Simulation summary

Within DFT (PBE), the (112̄0) surface plane of Li₂NbBiO₆ (space group R3̄, No. 148) (10.5 Å thick film) is found to have a mean distance to the closest neighbouring atom of 1.958 angstrom, a film thickness (nucleus to nucleus) of 9.796 angstrom and a smallest interatomic separation of 1.777 angstrom.
The (11-20) surface of VC (space group P-6m2) (9.8 Å film) was studied in DFT (PBEsol), where its mean distance to the closest neighbouring atom equals 2.012 angstrom, its film thickness (nucleus to nucleus) equals 8.155 angstrom and its smallest interatomic separation equals 1.888 angstrom.